ordered Hf0.5Zr0.5O2 [Pc], La_Hf-H_i pair, polar orthorhombic phase, Hf and Zr in alternate (001) planes, charge -2, atom: Zr with 7 O at 2.01 to 2.29 Å and 1 H at 2.02 Å, 2.0 Å from the defect by r²SCAN ΔSCF (remark: such values missed their lab check, which had only other elements) -> change in zirconium 3d binding energy from its perfect-crystal value -0.66 eV, initial-state term of ΔEB(Zr 3d) (defective minus perfect crystal) -0.51 eV, screening contribution to the Zr 3d binding-energy shift with respect to the pristine crystal -0.15 eV
amorphous ZrO2 on an amorphous Al2O3 substrate, Zr atom (bonded to 1 H at 1.97 Å and 6 O at 2.04 to 2.25 Å; bonded to the added H; 2.9 Å into the amorphous ZrO2 from the interface) at interstitial H (charge -1; 2.0 Å into the amorphous ZrO2 from the interface) in a stack by r²SCAN ΔSCF on HSE06 geometries (remark: atoms' shifts narrowly missed their lab check; one small model of the interface) -> ΔBE(Zr 3d) vs. the interior mean of defect-free amorphous ZrO2 -0.49 eV
amorphous Hf0.5Zr0.5O2 on an amorphous SiO2 substrate, Zr atom (bonded to 5 O at 1.88 to 2.31 Å; 4.2 Å from the defect's centre; 2.0 Å into the amorphous Hf0.5Zr0.5O2 from the interface) at an O vacancy (charge +2; 5.6 Å into the amorphous Hf0.5Zr0.5O2 from the interface) in a stack by HSE06 ΔSCF (remark: atoms' shifts narrowly missed their lab check; one small model of the interface; includes a wider rearrangement of the stack) -> ΔBE(Zr 3d) vs. the interior mean of defect-free amorphous Hf0.5Zr0.5O2 0.14 eV